Simulation summary

With HSE06 on r²SCAN geometries, we obtain for a Ga atom (neighbours O at 1.81, 1.84 and 1.87 Å; nearest metal Ga at 2.80 Å; 1.69 Å from the defect) with the most spin in its sphere at an O vacancy (charge +1; the missing O was bonded to 3 Ga; nearest metals Ga at 1.7 Å, Ga at 1.9 Å, Ga at 2.3 Å, In at 3.5 Å and Ga at 3.7 Å) in a-InGaO (In:Ga = 1:5) (remark: not checked against measurements; a learned potential made the glass; this method's Ga and In couplings were 30 to 70% too small in two measured radicals; the isotropic part lacks core polarization; this form is never the stable one in HSE06) a ⁶⁹Ga Fermi-contact hyperfine constant of 1222 MHz, a smallest-magnitude ⁶⁹Ga A-tensor principal value of 1152 MHz, an intermediate-magnitude principal value of the ⁶⁹Ga hyperfine tensor of 1156 MHz and a ⁶⁹Ga HFC tensor principal value of greatest magnitude of 1357 MHz.